Computed values

* GeSi3O8 (Cmmm), substitutional Ga on the Si site (site 1 of 2), 1-in-6 replacement: DFT-PBE calculated largest E_g near the Fermi energy 3.277 eV, calculated energy gap between occupied and unoccupied states 0.000 eV
* Cd2SSe (P3m1), neutral S-on-Se antisite (site 2 of 2), 32-atom cell: HSE06@PBE calculated largest E_g near the Fermi energy 1.590 eV, calculated energy gap between occupied and unoccupied states 1.590 eV
* MgCdSSe (Pmm2): DFT-HSE06 calculated largest E_g near the Fermi energy 2.682 eV, calculated energy gap between occupied and unoccupied states 2.682 eV
* BaPbZr2O6 (barium lead zirconium oxide) (Pmm2), substitutional Sr on the Ba site, 1-in-4 replacement: HSE06@PBE calculated largest E_g near the Fermi energy 4.807 eV, calculated energy gap between occupied and unoccupied states 4.807 eV
* AlTaO4 (aluminum tantalum oxide) (Cmmm): DFT-PBEsol calculated largest E_g near the Fermi energy 1.810 eV, calculated energy gap between occupied and unoccupied states 1.810 eV
* WO3 (P-421m): rSCAN calculated largest E_g near the Fermi energy 1.496 eV, calculated energy gap between occupied and unoccupied states 1.496 eV [lab value: WO3 (P21/c): band gap 2.8 eV (n-type)]
* Li2ZrF6 (lithium zirconium fluoride) (P-31m): HSE03 calculated largest E_g near the Fermi energy 8.756 eV, calculated energy gap between occupied and unoccupied states 8.756 eV
* Sb2SeTe2, 2D form: DFT-PBE calculated largest E_g near the Fermi energy 0.780 eV, calculated energy gap between occupied and unoccupied states 0.780 eV